DFT results

Formula, Symmetry, System, Functional, Remark, Result
Lu2InC, P63/mmc, -, r2SCAN, -, formation enthalpy -0.6 eV/atom
Ti3C2N, "Immm, no. 71", -, r2SCAN, -, "root-mean-square band velocity at EF 6.42 10⁵ m/s; a-axis plasma frequency 4.96 eV; plasma frequency along the b axis 5.66 eV; ħω_p,c 5.01 eV"
TmCuIn2, I4/mmm, -, r2SCAN, -, "r2SCAN resistivity of a square wire of width 8 nm at 300 K, including any spin-orbit correction 29.1 μΩ-cm; Drude relaxation time at 300 K (r2SCAN, with any spin-orbit correction) 14.7 fs; Ziman resistivity ρe-ph at T = 77 K (r²SCAN plus SOC correction, if any) 2.75 μΩ-cm; plasma frequency (r2SCAN, with any SOC correction) 4.98 eV; temperature coefficient of resistivity (TCR) due to electron-phonon scattering at 300 K 0.345 % per K; ratio of worst-direction to best-direction resistivity in r2SCAN, after any SOC correction 2.13"
Re2C, "R3m, no. 160", -, r2SCAN, -, total magnetic moment per atom 0.0 μB per atom
Sr12Al14O33, I-4, -, r2SCAN0, -, formation enthalpy -3.3 eV/atom
Ti7Al6, "R-3m, no. 166", (10-14)-oriented surface, r2SCAN, -, surface energy γ 1.8 J/m2
Li2ZnSiS4, "I-4, no. 82", -, r2SCAN+rVV10, -, K0 51 GPa
LiRhS2, "P-3m1, no. 164", -, r2SCANh, -, calculated minimum direct band gap 2.03 eV; mass density 4.61 g/cm³; energy above the lowest-energy combination of other phases -23 meV atom⁻¹
Cs2TeO4, "Pnma, no. 62", -, "Meep, on r2SCAN+rVV10 with the gap of HSE06", -, metalens zone efficiency at 532 nm 13.6 %
HgCd7Te8, "F-43m, no. 216", -, r2SCAN+rVV10, -, formation enthalpy -0.5 eV/atom
Ti10Sn3Sb3, "P-62m, no. 189", -, PBEsol, -, total magnetic moment per atom 0.0 μB per atom
Y2Co2Zn, Immm, "wavelength: 555, thickness: 200", "PBEsol, from the optical spectrum", -, Drude plasma energy ħω_p 2.73 eV
NaNi4As3, P4/mmm, -, r2SCAN, -, atomic volume 15 Å³/atom
K2ThS3, C2/m, -, "strained cells' levels (r2SCAN, without spin-orbit coupling)", -, electron deformation potential 2.9 eV
La4BiTe7, "P-42m, no. 111", (201)-oriented surface, r2SCAN+rVV10, -, surface energy γ 0.6 J/m2
Cs2NiCl5, "P4/mmm, no. 123", -, r2SCAN, without scattering by spins, "r2SCAN-BTE κl ∥ a at 300 K 0.46 W/mK; κ_lat,b (300 K, BTE, r2SCAN) 0.46 W/mK; c-axis κ_lat at 300 K from first-principles Boltzmann transport (r²SCAN) 0.88 W/mK; average lattice thermal conductivity κL at 300 K without isotope scattering (Boltzmann transport equation, r2SCAN) 0.60 W/mK; lattice thermal conductivity along the most conductive direction at 300 K (BTE, r2SCAN) 0.88 W/mK"
Zn5Te4Se, "I-4, no. 82", -, "r2SCAN+rVV10 with the gap of HSE06, with independent particles", -, largest principal static electronic refractive index n(0) 2.69; single-oscillator energy E0 5.1 eV
SrCa(O2)2, "P4/mmm, no. 123", -, r2SCAN+rVV10, -, total magnetic moment per atom 0.0 μB per atom
DyFeO3, Pnma, -, r2SCAN+U, 4f moments left out, total magnetic moment per atom 0.0 μB per atom
SrFe2(SeO3)4, "P2/m, no. 10", (10-1)-oriented surface, r2SCAN+U, may be polar, surface energy γ 0.6 J/m2
TiWO4, "I41/amd, no. 141", -, r2SCAN+U, -, atomic volume 10 Å³/atom
Mg3ZnTe4, P-43m, (100) surface, r2SCAN, -, surface energy γ 0.5 J/m2
PaVO5, Pbcm, -, r2SCAN, -, atomic volume 13 Å³/atom
GdZnTl, P63/mmc, -, r2SCAN, -, formation enthalpy -0.4 eV/atom